gallium nitride, N self-interstitial paired with Fe incorporated on the Ga sublattice, charge +2, spin 2, about C1 symmetry, nucleus: Ga with 4 N at 1.93 to 1.96 Å, 3.2 Å from the atom with the most spin, mean of 2 alike
functional: DFT-HSE06
remark: may be spin-contaminated
⁶⁹Ga quadrupole coupling constant: -7.59 MHz
asymmetry parameter of the electric-field-gradient (EFG) tensor: 0.35
site spin magnetisation (Voronoi-cell integration): 0.010 electrons
s-projected spin magnetization within the atom's PAW sphere: 0.002 electrons
PAW-sphere p spin population of the atom: 0.005 electrons
d-orbital spin population in the atom's PAW sphere: 0.004 electrons